Simulation summary

zinc tin antimonide (ZnSnSb<sub>2</sub>) (space group I-42d)
functional: r2SCAN+rVV10
net spin moment: 0.00 μ_B/atom

indium selenide bromide (InSeBr) (space group R3m)
functional: derived from a calculation of effective masses (r2SCAN on HSE06+D3's structure, without spin-orbit coupling)
r2SCAN hole effective mass averaged in the layer plane: 0.83 m0